With GGA-PBEsol, we obtain for the band of the antisymmetric Ru-N stretch of NH bonded to N and two Ru (mixed with the skeletal bend at NH bonded to N and two Ru; one mode per cell) at the reacting site after the step N2H4 → NHNH2* + H* (N2H4 dissociates at a bond to H) on pristine Ru(0001) (slab model with a cell area of 1.0 nm²) (remark: not checked against measurements; the product may have lower forms) an absolute IR intensity A per cell (E-field perpendicular to the surface) of 0.0 km/mol. Calculations on the band of the Si-C stretch of CH3 bonded to Si (mixed with the rock of CH3 bonded to Si; 2 modes per cell) at the reacting site after the step O-H* + SiMe2(NMe2)2 → O-SiMe2(NMe2)* + HNMe2 on hydroxylated m-HfO2(-111) with 2.3 terminal and 2.3 bridging OH groups per nm² (slab model with a cell area of 1.3 nm²) with rev-vdW-DF2 (remark: not checked against measurements; the product may have lower forms) yield an absolute IR intensity A per cell (E-field perpendicular to the surface) of 8.3 km/mol. With rev-vdW-DF2, we obtain for the band of the rock of CH3 bonded to Al (the 3rd highest in wavenumber of 3 such; one mode per cell) at the reacting site after the step Si-H* + AlMe3 → Si-AlMe2* + CH4 on Si(100)-(2×1), with one H on each dimer atom (1.2 nm² cell) (remark: not checked against measurements; the product may have lower forms) an absolute IR intensity A per cell (E-field perpendicular to the surface) of 0.0 km/mol. Calculations on the band of the bend of GeH bonded to three Ge (2 modes per cell) at the reacting site after the step SiH3* → SiH* + H2(g) (at two bonded surface atoms (Ge-SiH3 and Ge-H)) on otherwise hydrogen-terminated Ge(110) surface (slab model with a cell area of 1.4 nm²) with GGA-PBEsol (remark: not checked against measurements; the product may have lower forms) yield an absolute IR intensity A per cell (E-field perpendicular to the surface) of 0.9 km/mol. Calculations on the band of the bend of OH bonded to two Zr (the lower in wavenumber of 2 such; one mode per cell) at the reacting site before the step O-H* + MoO2Cl2 → O-MoO2Cl* + HCl on hydroxylated (-111)-oriented monoclinic ZrO2 surface with 4.5 × 10¹⁴ bridging OH/cm² (slab model with a cell area of 1.3 nm²) with rev-vdW-DF2 (remark: not checked against measurements) yield an absolute IR intensity A per cell (E-field perpendicular to the surface) of 37 km/mol. With GGA-PBEsol, we obtain for the band of the C-C stretch of CH bonded to two C and Ru (mixed with the skeletal bend at Ru bonded to five C and two O; the lower in wavenumber of 2 such; one mode per cell) at the reacting site after the step O-H* + RuCp2 → O-Ru(C5H5)* + CpH on OH-terminated α-cristobalite SiO2(101) with 4.9 single Si-OH groups per nm² (slab model with a cell area of 1.6 nm²) (remark: not checked against measurements; the product may have lower forms; rough, from few k-points) an IIR per cell (in-plane, x + y) of 1.6 km/mol. With GGA-PBEsol, we obtain for the band of the antisymmetric C-H stretch of CH3 bonded to C (6 modes per cell) at the reacting site after the step Hf(NEtMe)4 → Hf(NEtMe)3* + NEtMe* on bare beta-Si3N4 (0001) (slab model with a cell area of 1.5 nm²) (remark: not checked against measurements; the product may have lower forms; rough, from few k-points) an IIR per cell (in-plane, x + y) of 150 km/mol. Calculations on the band of the bend of OH bonded to two Al (the highest in wavenumber of 4 such; one mode per cell) at the reacting site after the step O-H* + MoOCl4 → O-MoOCl3* + HCl on hydroxylated α-Al2O3(0001) (15.3 bridging OH/nm²) (slab model with a cell area of 1.4 nm²) with r²SCAN+rVV10 (remark: not checked against measurements; the product may have lower forms) yield an absolute IR intensity A per cell (E-field perpendicular to the surface) of 15 km/mol.